First-principles data

GaInLa2O6 (space group P21/c), evaluated at temperature T = 300 K by r2SCAN => upper cut-off frequency enclosing 50% of the integrated spectral thermal conductivity κ(ω) 56 cm-1, upper cut-off frequency enclosing 90% of the integrated spectral thermal conductivity κ(ω) 183 cm-1